With DFT (r2SCAN), we obtain for an O atom (bonded to 2 In and 1 Ga; to 3 In and 1 Ga without the defect; 1.66 Å from the defect) at an O vacancy (charge +2; the missing O was bonded to 2 In and 1 Ga; nearest metals Ga at 1.8 Å, In at 2.5 Å, In at 2.6 Å, In at 2.9 Å and In at 3.4 Å) in amorphous In-Ga-O with In:Ga = 2:1 (remark: such values missed their lab check; a learned potential made the glass; includes a lasting rearrangement of the glass; the sign means little, as η is near 1) a quadrupole coupling C_Q of ¹⁷O of -4.11 MHz and a field-gradient asymmetry η of 0.93.
With optB88-vdW//rev-vdW-DF2, we obtain for cyclo[SiSiSi](ads) on Ru(0001) (remark: the same calculation in rev-vdW-DF2 missed its lab check; an adsorbate's atoms are at most weakly bonded to each other) a formation energy (against SiH4(g) and H2(g)) of -3.30 eV.